DFT (r2SCAN) run on monoclinic ZrO2 (space group P21/c), Ga on Zr's site next to Ga on Zr's site, charge -2, atom: Ga with 6 O at 1.94 to 2.32 Å, part of the defect finished: Bader charge of Ga (ground state) = 1.99 e
ωB97M-V/SMD//B3LYP-D4 with no outer waters run on water-solvated [Cd(H3SiO4)(OH)(H2O)4] complex, distorted octahedral, singlet, ligand bound by 1 O, protonated at O ×3; ligand, in any protonation state: silicate finished: HOMO energy = -10.029 eV, LUMO energy (may be a diffuse state) = 0.361 eV, continuum solvation energy = -236.9 kJ/mol, dipole moment = 18.31 D
DFT (r2SCAN) run on amorphous oxide of In and Zn in the atomic ratio 2:1, O atom (bonded to 4 In; 2.71 Å from the defect) at an O vacancy (charge +2; the missing O was bonded to 3 In; nearest metals In at 2.4 Å, In at 2.5 Å, Zn at 2.8 Å, In at 3.2 Å and In at 3.4 Å) (remark: not checked against measurements; a learned potential made the glass; without the cell's charged background, about 0.2 eV higher per unit of positive charge; with the core hole its sign may differ) finished: initial-state O 1s binding-energy shift (relative to its element's mean in the defect-free film) = 0.62 eV, initial-state O 1s binding-energy shift (relative to the same atom without the defect) = 0.29 eV
transition-state theory on HSE06-D3(BJ)//r2SCAN+rVV10 with a ωB97M-V cluster correction run on H-terminated diamond(100)-(2×1), one H per dimer atom, etch step (*C)2(*CH)CH + HCl(g) → (*C)2(*CH)CCl + H2(g) (HCl replacing H), computational cell spanning 1.01 nm² in the surface plane (remark: r2SCAN+rVV10 missed its lab check on barriers) finished: log10 of the rate of crossing the barrier in s⁻¹ (from the gas at 1 Torr, per free site, 25 °C) = -52.3, log10 of the rate of crossing the barrier in s⁻¹ (from the gas at 1 Torr, per free site, 250 °C) = -27.9, log10 of the rate of crossing the barrier in s⁻¹ (from the gas at 1 Torr, per free site, 600 °C) = -14.7, log10 of the rate constant of crossing the barrier in s⁻¹ (from the adsorbed state, 25 °C) = -46.1